First-principles data

At the LDA level, Ca3Cu7Mg2 (R-3m) (remark: doubtful: it includes the strain energy of another functional's geometry) shows a formation energy per atom of -0.1 eV atom⁻¹. At the MACE-MPA-0 (machine-learned potential) level, trigonal MnLiRb2H6 (#164) shows a formation energy per atom of -0.3 eV atom⁻¹. According to SevenNet-l3i5 (machine-learned potential), trigonal ZrHfC (#156) has a formation energy per atom of -0.7 eV atom⁻¹. According to SevenNet-l3i5 (machine-learned potential), orthorhombic Sn3In3Ag2 (#21) (remark: doubtful: it relaxed to a cell whose proportions differ from the given one's by over 8%) has a formation energy per atom of 0.1 eV atom⁻¹. At the MACE-MPA-0 (machine-learned potential) level, hexagonal LaB2C6 (#191) shows a formation energy per atom of -0.2 eV atom⁻¹. According to PBEsol, tetragonal TiZr7Ni8 (#139) has a formation energy per atom of -0.3 eV atom⁻¹. According to LDA, orthorhombic SnBa3Cl2 (#71) has a formation energy per atom of -1.8 eV atom⁻¹. According to SCAN+rVV10, monoclinic Zr3Hf2BN4 (#12) (remark: doubtful: it includes the strain energy of another functional's geometry) has a formation energy per atom of -1.8 eV atom⁻¹. According to MACE-MPA-0 (machine-learned potential), monoclinic Rh3Ir7 (#12) has a formation energy per atom of 0.0 eV atom⁻¹. According to r²SCAN, rhombohedral ZnNiBe6 (#166) has a formation energy per atom of -0.1 eV atom⁻¹. According to PBEsol, a free-standing 2D crystal of GaAl3In4S6Se2 has a formation energy per atom of -0.6 eV atom⁻¹. According to LDA, Au4Pd3 (Immm) (remark: doubtful: it includes the strain energy of another functional's geometry) has a formation energy per atom of -0.1 eV atom⁻¹. At the r2SCAN+D3(BJ) level, monoclinic Sn3S4Se2 (#12) shows a formation energy per atom of -0.5 eV atom⁻¹. According to r²SCAN, Mg3Zn3SeO5 (R32) has a formation energy per atom of -1.9 eV atom⁻¹. At the PBEsol level, orthorhombic Co4FeSi3 (#65) shows a formation energy per atom of -0.6 eV atom⁻¹. At the PET-OMat-S (machine-learned potential) level, Ba2Au5Sb2As (P-4m2) shows a formation energy per atom of -0.5 eV atom⁻¹.